First-principles data

## Na2InBi (space group Cmcm)
HSE06 results
remark: doubtful
density of states within about 0.2 eV of the Fermi level: 0.407 states/eV per atom

## SrCaLa4In2N2 (space group I4/mmm), +1.2% uniaxial strain along [110]
PBEsol results
energy relative to the unstrained cell: 1.230 meV/atom
uniaxial stress, positive in tension: 1.295 GPa

## AgCuIn2Se4 (space group I-4)
PBEsol results
volume: 25.6 Å³ per atom

## InGa4AlNP5 (space group Cm)
PET-OMat-S (machine-learned potential) results
volume: 20.0 Å³ per atom

## Mg2AgZn2Hg (space group C2/m), (001) plane strained biaxially by +2.25%, remaining dimensions unchanged
BEEF-vdW results
density of states within about 0.2 eV of the Fermi level: 0.315 states/eV per atom
mean in-plane stress, positive in tension: 2.721 GPa

## α-PbBiVO5, -1% [001] uniaxial strain
r²SCAN results
volume: 16.2 Å³ per atom

## La3InS6 (space group R3)
r2SCANh results
computed band gap: 2.95 eV

## InGa2Al3P6 (space group P-4m2), at 1 GPa
sX-LDA results
computed smallest direct gap: 1.887 eV

## ZrNi4In (space group F-43m)
r²SCAN results
resistivity at 300 K: 44.6 μΩ cm

## Y2HfAs3 (space group P-3m1)
HSE06 results
computed band gap: 0.00 eV

## In2AlGaSe4 (space group C2)
PBEsol results
formation energy: -0.56 eV per atom

## Sc3MoRu2 (space group P4/mmm)
LDA results
computed band gap: 0.00 eV